Calculated properties

SevenNet-0 (machine-learned potential) run on tetragonal Sr2SnRuO6 in I4/m, tetragonal (remark: not the ground state; doubtful: the cell and its end members may not have kept one structure) finished: ΔE_mix vs. I4/mcm SrRuO3 and I4/mcm SrSnO3 = 43.71 meV per atom